bare Ru(0001), reaction Ru(tmm)(CO)3 → C7H5O3Ru* + H* (by C-H scission; Ru(tmm)(CO)3 = tricarbonyl(trimethylenemethane)ruthenium) at a full inhibitor layer of 1,3-diisopropylimidazol-2-ylidene (bound by IiPr → C9H15N2* + ½ H2; 1.9 per nm²), less one molecule per cell,, 1.57 nm² cell, gas at 10 Pa
functional: transition-state theory on rev-vdW-DF2//r2SCAN+rVV10
remark: not checked against measurements; other bonds change too; with estimated vibrations
base-10 logarithm of the per-site net rate in s⁻¹ at 150 °C, assuming no competing reactions: 4.2
base-10 logarithm of the per-site net rate in s⁻¹ at 250 °C, assuming no competing reactions: 4.2
base-10 logarithm of the per-site net rate in s⁻¹ at 350 °C, assuming no competing reactions: 4.1

amorphous HfO$_{2}$ surface with an OH density of 6.7 nm⁻², reaction O-H* + Hf(NMe2)4 → O-Hf(NMe2)3* + HNMe2 (Hf(NMe2)4 = tetrakis(dimethylamido)hafnium) at a full inhibitor layer of butyl(dimethylamino)dimethylsilane (bound by SiMe2(nBu)(NMe2) + H* → SiC6H15* + C2H7N; 2.5 per nm²), slab cell with a surface area of 1.19 nm²
functional: rev-vdW-DF2//r2SCAN+rVV10
remark: not checked against measurements; a surface atom is drawn up, over an unknown barrier; one patch of a glass that a learned potential made
reaction energy to the adsorbed products, relative to the separated reactants: 1.49 eV